DFT results

[PBE+D3(BJ)] Ba3SrF4Cl4 (space group I4mm) (remark: doubtful: it includes the strain energy of another functional's geometry): energy of mixing from BaFCl and SrFCl in the P4/nmm structure = 8.403 meV/atom